DFT results

Q: What does r2SCAN+rVV10 give for RbYIn2Cl6 [R3]?
A: The conduction-band effective mass parallel to the ab plane is 1.3 m0 and the electron effective mass along c is 0.79 m0.

Q: What does r2SCAN give for TiNb₂Al₂ [P4/mbm, #127]?
A: The unscreened Drude plasma energy is 3.73 eV, the lowest bare plasma energy over all polarisations is 2.51 eV, the lowest plasmon energy is 5.98 eV, the fraction of incident sunlight absorbed by an opaque specimen is 48 %, the T_lum (film thickness 10 nm) is 26 % and the width of the hyperbolic region is 0.00 eV.